At the DD-PBE0 on HSE06 geometries level, interstitial Fe in 4H-SiC [P63mc] (4H polytype, charge 0, spin 1, about C3v symmetry, nucleus: Si with 4 C at 1.85 to 2.05 Å and 1 Fe at 2.21 Å, 2.21 Å from the atom with the most spin, mean of 3 alike) (remark: the isotropic part lacks core polarization) shows a ²⁹Si Fermi contact term of 12.4 MHz and an axial spin-dipolar term b of the ²⁹Si A-tensor (A∥ = a_iso + 2b) of -1.85 MHz.